DFT results

coincidence interface of B20 CoSi(001) with Ru(0001), 5:15 surface unit cells, twist angle 11.6°, in-plane strain in Ru of 2.5% and -1.4% | DFT (r2SCAN) (remark: not checked against measurements; an idealized interface; the interface was relaxed in a higher electronic state; its electronic or magnetic state is unsure) | W_sep for cleavage within the CoSi, interfacial CoSi layer left on the interface 3.40 J/m^2